Computed values

* YPt2Si2 (P4/nmm), r2SCAN structure: r²SCAN + Boltzmann transport with a constant mean free path (remark: not checked against measurements) orbital contribution to the transverse MR ratio (3-axis avg., B·λ = 100 T·nm) 2.6 %, orbital contribution to the transverse MR ratio (3-axis avg., B·λ = 1000 T·nm) 56 %, longitudinal orbital MR (three-axis average, field × mean free path = 100 T nm) 1.1 %, longitudinal orbital MR (three-axis average, field × mean free path = 1000 T nm) 15 %
* La2Rh3Si5 (Ibam), r2SCAN structure, axes c < a < b: HSE06 + Boltzmann transport with a constant mean free path (remark: not checked against measurements) orbital contribution to the transverse MR ratio (3-axis avg., B·λ = 100 T·nm) 5.7 %, orbital contribution to the transverse MR ratio (3-axis avg., B·λ = 1000 T·nm) 110 %, longitudinal orbital MR (three-axis average, field × mean free path = 100 T nm) 2.7 %, longitudinal orbital MR (three-axis average, field × mean free path = 1000 T nm) 34 %
* Mg2Ga5 intermetallic (No. 139), structure optimized with r2SCAN: HSE06 + Boltzmann transport with a constant mean free path (remark: not checked against measurements) orbital contribution to the transverse MR ratio (3-axis avg., B·λ = 100 T·nm) 3.2 %, orbital contribution to the transverse MR ratio (3-axis avg., B·λ = 1000 T·nm) 66 %, longitudinal orbital MR (three-axis average, field × mean free path = 100 T nm) 1.3 %, longitudinal orbital MR (three-axis average, field × mean free path = 1000 T nm) 22 %
* Ti2GeC MAX phase, structure optimized with r2SCAN: PBEsol + Boltzmann transport with a constant mean free path (remark: not checked against measurements) orbital contribution to the transverse MR ratio (3-axis avg., B·λ = 100 T·nm) 0.94 %, orbital contribution to the transverse MR ratio (3-axis avg., B·λ = 1000 T·nm) 23 %, longitudinal orbital MR (three-axis average, field × mean free path = 100 T nm) 0.29 %, longitudinal orbital MR (three-axis average, field × mean free path = 1000 T nm) 6.6 %
* L21 ScCu2In, structure optimized with r2SCAN: LAK + Boltzmann transport with a constant mean free path (remark: not checked against measurements) orbital contribution to the transverse MR ratio (3-axis avg., B·λ = 100 T·nm) 0.91 %, orbital contribution to the transverse MR ratio (3-axis avg., B·λ = 1000 T·nm) 44 %, longitudinal orbital MR (three-axis average, field × mean free path = 100 T nm) 0.43 %, longitudinal orbital MR (three-axis average, field × mean free path = 1000 T nm) 7.3 %
* WBe12 intermetallic (No. 139), structure optimized with r2SCAN: r²SCAN + Boltzmann transport with a constant mean free path (remark: not checked against measurements) orbital contribution to the transverse MR ratio (3-axis avg., B·λ = 100 T·nm) 3.3 %, orbital contribution to the transverse MR ratio (3-axis avg., B·λ = 1000 T·nm) 75 %, longitudinal orbital MR (three-axis average, field × mean free path = 100 T nm) 1.4 %, longitudinal orbital MR (three-axis average, field × mean free path = 1000 T nm) 19 %
* Ti2Ni-type Hf2Co, structure optimized with r2SCAN: LAK + Boltzmann transport with a constant mean free path (remark: not checked against measurements) orbital contribution to the transverse MR ratio (3-axis avg., B·λ = 100 T·nm) 1.9 %, orbital contribution to the transverse MR ratio (3-axis avg., B·λ = 1000 T·nm) 49 %, longitudinal orbital MR (three-axis average, field × mean free path = 100 T nm) 0.32 %, longitudinal orbital MR (three-axis average, field × mean free path = 1000 T nm) 3.5 %
* Li2CdPb intermetallic (No. 225), structure optimized with r2SCAN: r²SCAN + Boltzmann transport with a constant mean free path (remark: not checked against measurements) orbital contribution to the transverse MR ratio (3-axis avg., B·λ = 100 T·nm) 1.2 %, orbital contribution to the transverse MR ratio (3-axis avg., B·λ = 1000 T·nm) 39 %, longitudinal orbital MR (three-axis average, field × mean free path = 100 T nm) 0.91 %, longitudinal orbital MR (three-axis average, field × mean free path = 1000 T nm) 19 %
* full-Heusler Ni2ZrGa, structure optimized with r2SCAN: r²SCAN+SOC + Boltzmann transport with a constant mean free path (remark: not checked against measurements; the lattice has imaginary phonons at 295 K in one or more functionals) orbital contribution to the transverse MR ratio (3-axis avg., B·λ = 100 T·nm) 1.3 %, orbital contribution to the transverse MR ratio (3-axis avg., B·λ = 1000 T·nm) 40 %, longitudinal orbital MR (three-axis average, field × mean free path = 100 T nm) 0.92 %, longitudinal orbital MR (three-axis average, field × mean free path = 1000 T nm) 16 %
* lanthanum iridium germanide LaIr3Ge2 (No. 191), structure optimized with r2SCAN: LAK + Boltzmann transport with a constant mean free path (remark: not checked against measurements) orbital contribution to the transverse MR ratio (3-axis avg., B·λ = 100 T·nm) 2.1 %, orbital contribution to the transverse MR ratio (3-axis avg., B·λ = 1000 T·nm) 33 %, longitudinal orbital MR (three-axis average, field × mean free path = 100 T nm) 0.61 %, longitudinal orbital MR (three-axis average, field × mean free path = 1000 T nm) 10 %
* strontium platinum germanide SrPtGe (No. 198), structure optimized with r2SCAN: r²SCAN + Boltzmann transport with a constant mean free path (remark: not checked against measurements) orbital contribution to the transverse MR ratio (3-axis avg., B·λ = 100 T·nm) 0.97 %, orbital contribution to the transverse MR ratio (3-axis avg., B·λ = 1000 T·nm) 44 %, longitudinal orbital MR (three-axis average, field × mean free path = 100 T nm) 0.39 %, longitudinal orbital MR (three-axis average, field × mean free path = 1000 T nm) 8.2 %
* zirconium sulfocarbide MAX phase, structure optimized with r2SCAN: r²SCAN+SOC + Boltzmann transport with a constant mean free path (remark: not checked against measurements) orbital contribution to the transverse MR ratio (3-axis avg., B·λ = 100 T·nm) 3.4 %, orbital contribution to the transverse MR ratio (3-axis avg., B·λ = 1000 T·nm) 100 %, longitudinal orbital MR (three-axis average, field × mean free path = 100 T nm) 1.2 %, longitudinal orbital MR (three-axis average, field × mean free path = 1000 T nm) 25 %
* KBi2 intermetallic (No. 227), structure optimized with r2SCAN: r²SCAN+SOC + Boltzmann transport with a constant mean free path (remark: not checked against measurements; without dispersion, so weakly bound layers or chains may lie too far apart) orbital contribution to the transverse MR ratio (3-axis avg., B·λ = 100 T·nm) 1.4 %, orbital contribution to the transverse MR ratio (3-axis avg., B·λ = 1000 T·nm) 50 %, longitudinal orbital MR (three-axis average, field × mean free path = 100 T nm) 1.4 %, longitudinal orbital MR (three-axis average, field × mean free path = 1000 T nm) 47 %
* strontium osmium phosphide SrOs2P2 (No. 139), structure optimized with r2SCAN: r²SCAN+SOC + Boltzmann transport with a constant mean free path (remark: not checked against measurements) orbital contribution to the transverse MR ratio (3-axis avg., B·λ = 100 T·nm) 0.35 %, orbital contribution to the transverse MR ratio (3-axis avg., B·λ = 1000 T·nm) 22 %, longitudinal orbital MR (three-axis average, field × mean free path = 100 T nm) 0.036 %, longitudinal orbital MR (three-axis average, field × mean free path = 1000 T nm) 1.6 %
* monoclinic NbTe2 (C2/m), r2SCAN structure, axes b < c < a: r²SCAN + Boltzmann transport with a constant mean free path (remark: not checked against measurements; without dispersion, so weakly bound layers or chains may lie too far apart) orbital contribution to the transverse MR ratio (3-axis avg., B·λ = 100 T·nm) 3.4 %, orbital contribution to the transverse MR ratio (3-axis avg., B·λ = 1000 T·nm) 64 %, longitudinal orbital MR (three-axis average, field × mean free path = 100 T nm) 2.3 %, longitudinal orbital MR (three-axis average, field × mean free path = 1000 T nm) 34 %
* Ba3Pb5 intermetallic (No. 63), r²SCAN geometry, b < a < c setting: LAK + Boltzmann transport with a constant mean free path (remark: not checked against measurements) orbital contribution to the transverse MR ratio (3-axis avg., B·λ = 100 T·nm) 3.1 %, orbital contribution to the transverse MR ratio (3-axis avg., B·λ = 1000 T·nm) 84 %, longitudinal orbital MR (three-axis average, field × mean free path = 100 T nm) 2.0 %, longitudinal orbital MR (three-axis average, field × mean free path = 1000 T nm) 32 %
* cubic nickel diarsenide, structure optimized with r2SCAN: LAK + Boltzmann transport with a constant mean free path (remark: not checked against measurements) orbital contribution to the transverse MR ratio (3-axis avg., B·λ = 100 T·nm) 2.9 %, orbital contribution to the transverse MR ratio (3-axis avg., B·λ = 1000 T·nm) 150 %, longitudinal orbital MR (three-axis average, field × mean free path = 100 T nm) 0.36 %, longitudinal orbital MR (three-axis average, field × mean free path = 1000 T nm) 4.2 %
* NbIr intermetallic (No. 51), structure optimized with r2SCAN, axes chosen so that a > c > b: r²SCAN + Boltzmann transport with a constant mean free path (remark: not checked against measurements) orbital contribution to the transverse MR ratio (3-axis avg., B·λ = 100 T·nm) 2.4 %, orbital contribution to the transverse MR ratio (3-axis avg., B·λ = 1000 T·nm) 43 %, longitudinal orbital MR (three-axis average, field × mean free path = 100 T nm) 0.62 %, longitudinal orbital MR (three-axis average, field × mean free path = 1000 T nm) 9.6 %
* SrAuCd (Pnma), r2SCAN structure, axes b < a < c: r²SCAN+SOC + Boltzmann transport with a constant mean free path (remark: not checked against measurements) orbital contribution to the transverse MR ratio (3-axis avg., B·λ = 100 T·nm) 2.5 %, orbital contribution to the transverse MR ratio (3-axis avg., B·λ = 1000 T·nm) 57 %, longitudinal orbital MR (three-axis average, field × mean free path = 100 T nm) 0.85 %, longitudinal orbital MR (three-axis average, field × mean free path = 1000 T nm) 17 %
* palladium thallium selenide Pd5TlSe (No. 123), structure optimized with r2SCAN: r²SCAN+SOC + Boltzmann transport with a constant mean free path (remark: not checked against measurements) orbital contribution to the transverse MR ratio (3-axis avg., B·λ = 100 T·nm) 1.1 %, orbital contribution to the transverse MR ratio (3-axis avg., B·λ = 1000 T·nm) 36 %, longitudinal orbital MR (three-axis average, field × mean free path = 100 T nm) 0.71 %, longitudinal orbital MR (three-axis average, field × mean free path = 1000 T nm) 18 %
* scandium platinum silicide Sc2Pt3Si2 (No. 55), r2SCAN cell and atomic positions, with b > a > c: r²SCAN + Boltzmann transport with a constant mean free path (remark: not checked against measurements) orbital contribution to the transverse MR ratio (3-axis avg., B·λ = 100 T·nm) 1.2 %, orbital contribution to the transverse MR ratio (3-axis avg., B·λ = 1000 T·nm) 41 %, longitudinal orbital MR (three-axis average, field × mean free path = 100 T nm) 0.22 %, longitudinal orbital MR (three-axis average, field × mean free path = 1000 T nm) 7.6 %
* Li2Sr3 intermetallic (No. 136), structure optimized with r2SCAN: LAK + Boltzmann transport with a constant mean free path (remark: not checked against measurements; the structure isn't fully relaxed) orbital contribution to the transverse MR ratio (3-axis avg., B·λ = 100 T·nm) 8.8 %, orbital contribution to the transverse MR ratio (3-axis avg., B·λ = 1000 T·nm) 140 %, longitudinal orbital MR (three-axis average, field × mean free path = 100 T nm) 5.3 %, longitudinal orbital MR (three-axis average, field × mean free path = 1000 T nm) 49 %
* calcium palladium germanide Ca2Pd2Ge (No. 43), r2SCAN cell and atomic positions, with b > a > c: LAK + Boltzmann transport with a constant mean free path (remark: not checked against measurements) orbital contribution to the transverse MR ratio (3-axis avg., B·λ = 100 T·nm) 4.1 %, orbital contribution to the transverse MR ratio (3-axis avg., B·λ = 1000 T·nm) 150 %, longitudinal orbital MR (three-axis average, field × mean free path = 100 T nm) 1.6 %, longitudinal orbital MR (three-axis average, field × mean free path = 1000 T nm) 18 %
* Zr6CuBi2 (P-62m), r2SCAN structure: r²SCAN+SOC + Boltzmann transport with a constant mean free path (remark: not checked against measurements) orbital contribution to the transverse MR ratio (3-axis avg., B·λ = 100 T·nm) 0.88 %, orbital contribution to the transverse MR ratio (3-axis avg., B·λ = 1000 T·nm) 30 %, longitudinal orbital MR (three-axis average, field × mean free path = 100 T nm) 0.42 %, longitudinal orbital MR (three-axis average, field × mean free path = 1000 T nm) 15 %
* K3Hg11 (Immm), r2SCAN structure, axes a < b < c: HSE06 + Boltzmann transport with a constant mean free path (remark: not checked against measurements) orbital contribution to the transverse MR ratio (3-axis avg., B·λ = 100 T·nm) 7.4 %, orbital contribution to the transverse MR ratio (3-axis avg., B·λ = 1000 T·nm) 150 %, longitudinal orbital MR (three-axis average, field × mean free path = 100 T nm) 3.8 %, longitudinal orbital MR (three-axis average, field × mean free path = 1000 T nm) 44 %
* HfRhSn intermetallic (No. 190), structure optimized with r2SCAN: HSE06 + Boltzmann transport with a constant mean free path (remark: not checked against measurements) orbital contribution to the transverse MR ratio (3-axis avg., B·λ = 100 T·nm) 1.0 %, orbital contribution to the transverse MR ratio (3-axis avg., B·λ = 1000 T·nm) 45 %, longitudinal orbital MR (three-axis average, field × mean free path = 100 T nm) 0.60 %, longitudinal orbital MR (three-axis average, field × mean free path = 1000 T nm) 27 %
* Lu5Si3 (P63/mcm), r2SCAN structure: r²SCAN + Boltzmann transport with a constant mean free path (remark: not checked against measurements) orbital contribution to the transverse MR ratio (3-axis avg., B·λ = 100 T·nm) 1.9 %, orbital contribution to the transverse MR ratio (3-axis avg., B·λ = 1000 T·nm) 40 %, longitudinal orbital MR (three-axis average, field × mean free path = 100 T nm) 0.67 %, longitudinal orbital MR (three-axis average, field × mean free path = 1000 T nm) 12 %
* CaRu2Ge2 (I4/mmm), r2SCAN structure: r²SCAN+SOC + Boltzmann transport with a constant mean free path (remark: not checked against measurements) orbital contribution to the transverse MR ratio (3-axis avg., B·λ = 100 T·nm) 1.3 %, orbital contribution to the transverse MR ratio (3-axis avg., B·λ = 1000 T·nm) 50 %, longitudinal orbital MR (three-axis average, field × mean free path = 100 T nm) 0.55 %, longitudinal orbital MR (three-axis average, field × mean free path = 1000 T nm) 9.9 %
* strontium nickel germanide SrNiGe (No. 62), r²SCAN geometry, b < a < c setting: PBEsol + Boltzmann transport with a constant mean free path (remark: not checked against measurements) orbital contribution to the transverse MR ratio (3-axis avg., B·λ = 100 T·nm) 0.91 %, orbital contribution to the transverse MR ratio (3-axis avg., B·λ = 1000 T·nm) 37 %, longitudinal orbital MR (three-axis average, field × mean free path = 100 T nm) 0.51 %, longitudinal orbital MR (three-axis average, field × mean free path = 1000 T nm) 19 %
* HfIr3 (Pm-3m), r2SCAN structure: LAK + Boltzmann transport with a constant mean free path (remark: not checked against measurements) orbital contribution to the transverse MR ratio (3-axis avg., B·λ = 100 T·nm) 0.94 %, orbital contribution to the transverse MR ratio (3-axis avg., B·λ = 1000 T·nm) 29 %, longitudinal orbital MR (three-axis average, field × mean free path = 100 T nm) 0.42 %, longitudinal orbital MR (three-axis average, field × mean free path = 1000 T nm) 7.8 %
* Lu3Pt4 (R-3), r2SCAN structure: r²SCAN + Boltzmann transport with a constant mean free path (remark: not checked against measurements) orbital contribution to the transverse MR ratio (3-axis avg., B·λ = 100 T·nm) 2.7 %, orbital contribution to the transverse MR ratio (3-axis avg., B·λ = 1000 T·nm) 59 %, longitudinal orbital MR (three-axis average, field × mean free path = 100 T nm) 1.4 %, longitudinal orbital MR (three-axis average, field × mean free path = 1000 T nm) 25 %
* NbRh intermetallic (No. 10), r²SCAN geometry, b < a < c setting: LAK + Boltzmann transport with a constant mean free path (remark: not checked against measurements; the lattice has imaginary phonons at 295 K in one or more functionals) orbital contribution to the transverse MR ratio (3-axis avg., B·λ = 100 T·nm) 1.9 %, orbital contribution to the transverse MR ratio (3-axis avg., B·λ = 1000 T·nm) 46 %, longitudinal orbital MR (three-axis average, field × mean free path = 100 T nm) 0.70 %, longitudinal orbital MR (three-axis average, field × mean free path = 1000 T nm) 15 %